DFT results

Task: estimate the rev-vdW-DF2 result for an ordered monolayer of the carboxylic acid C7H6O2 (R-COOH → RCOO* + ½ H2, R = phenyl) on clean Cu(100) single-crystal surface (3.94 molecules per nm², 2 per cell).
Answer: mean number of adsorbate–substrate bonds 3 per molecule and average O(molecule)–Cu(surface) bond distance 2.07 Å

Task: estimate the LAK + Boltzmann transport with a constant mean free path result for pyrite-type rhodium ditelluride (r2SCAN structure) (remark: not checked against measurements).
Answer: three-axis average of the transverse orbital MR at a field-mean free path product of 100 T nm 1.3 %, three-axis average of the transverse orbital MR at a field-mean free path product of 1000 T nm 39 %, ordinary (orbital) longitudinal magnetoresistance averaged over three axes at a field–mean-free-path product of 100 T nm 0.78 % and ordinary (orbital) longitudinal magnetoresistance averaged over three axes at a field–mean-free-path product of 1000 T nm 25 %